DFT results

compound  symmetry  case  method  remark  result
BaPdAl2O5  Cmcm  -  HSE06  -  calculated minimum direct energy gap 4.11 eV; calculated density 4.86 g cm⁻³
Ca2SnS4  Pbam  -  r2SCAN+rVV10  -  calculated minimum direct energy gap 1.15 eV
Mg₄Co₈Si₁₆O₃₉(CN)F₉  P1  -  r2SCAN+U+rVV10  -  formation energy -2.72 eV atom⁻¹
Tl2In2Se3  P21/c  (11-1) surface  r2SCAN+rVV10  perhaps lowered by a distortion  surface energy σ 0.50 J m-2
lithium fluoride (LiF)  -  element: Li, temperature: 800, vacancies: 0  PET-MAD, by classical dynamics  an upper limit  log₁₀ Dtr of Li in the defect-free crystal at 800 K (uMLIP-MD, value or upper bound) -8.11 cm²/s; universal-MLIP MD log₁₀(σ) for Li ion conduction in the defect-free lattice at T = 800 K (value or upper bound) -2.99 S/cm
Sc₂Si₅Sb₃  C2/m  -  r2SCAN+rVV10  -  cell volume per atom 23.6 A^3/atom
InZr₂TiN₅  P6₃/mmc  -  r2SCAN  -  calculated density 5.62 g cm⁻³; energy above the convex hull of competing phases 209 meV/atom; energy of cohesion 5.90 eV atom⁻¹; density of states at the Fermi energy 0.12 per eV per atom
BaSrYNbO₆  P4₂/n  -  r2SCAN  -  cell volume per atom 14.6 A^3/atom
CaCu₃TiTc₃O₁₂  R3̄  -  r2SCAN+U  -  modulus of elasticity in shear 104 GPa; E-modulus 271 GPa
Ca2WAl  Cmcm  -  r2SCAN  -  formation energy -0.07 eV atom⁻¹
InHfPSe6  P-1  -  r2SCAN+rVV10  -  calculated density 5.59 g cm⁻³; energy above the convex hull of competing phases 68 meV/atom; energy of cohesion 3.93 eV atom⁻¹
Ga₇C  C2/m  -  PET-MAD, harmonic, on a structure that the potential relaxed and DFT didn't  -  wavenumber of the lowest-lying q = 0 optical phonon computed with an ML potential (negative for an unstable mode) -30 cm-1; ML-potential frequency of the top Gamma-point phonon excluding the LO shift 1478 cm-1; phonon ω_min over cell-doubling q (ML potential, < 0 if imaginary) -30 cm-1; MLIP minimum phonon frequency ω_min (negative if imaginary, otherwise 0) -30 cm-1; highest phonon frequency from a machine-learned interatomic potential 1526 cm-1
Fe₂Pd₃CuAl₆(112)  P4/mmm  -  r2SCAN  -  surface energy σ 1.67 J m-2
Sn₃S₅  P1̄  -  r2SCAN+rVV10  -  calculated density 4.32 g cm⁻³; energy above the convex hull of competing phases 70 meV/atom; energy of cohesion 3.67 eV atom⁻¹
LiTcO₃  R3c  -  constrained RPA (on r2SCAN's bands without spin)  -  JH (cRPA, frontier d bands) 0.27 eV; energy cost of moving an electron between two ions divided by the hopping broadening of its orbitals 0.68; correlation strength U/W of the frontier d bands from constrained RPA 0.78; on-site Coulomb repulsion U in the frontier d bands from constrained RPA 2.4 eV
Ra3SrV2W2O12  R-3  -  HSE06  -  cell volume per atom 14.0 A^3/atom
VNiB  Cmcm  -  r2SCAN  -  modulus of elasticity in shear 163 GPa; E-modulus 405 GPa
Cs₂InSbCl₆  Fm3̄m  -  HSEsol  -  cell volume per atom 34.3 A^3/atom
FeCoAl₃  P4/mmm  -  r2SCAN  -  largest local moment 2.32 Bohr magnetons; magnetization 0.00 T; magnitude of the spin polarization at the Fermi level 0.00 %; energy change from FM to the most stable non-FM ordering -9 meV per magnetic atom
TiWN3  Pnma  -  r2SCAN  -  cell volume per atom 9.2 A^3/atom
Co₂Ni  Cmcm  -  r2SCAN  -  modulus of elasticity in shear 109 GPa; E-modulus 282 GPa
Sc₇Si₃  P312  -  r2SCAN  -  calculated density 3.17 g cm⁻³; energy above the convex hull of competing phases 40 meV/atom; energy of cohesion 4.83 eV atom⁻¹; density of states at the Fermi energy 0.64 per eV per atom
TlCoF₅  C2/c  -  r2SCAN+U  -  largest local moment 2.62 Bohr magnetons; magnetization 0.00 T; energy change from FM to the most stable non-FM ordering -8 meV per magnetic atom
LuY₅Cu₆Ge₆  P31m  -  r2SCAN+rVV10  -  calculated density 7.15 g cm⁻³; energy above the convex hull of competing phases 5 meV/atom; energy of cohesion 4.96 eV atom⁻¹; density of states at the Fermi energy 0.17 per eV per atom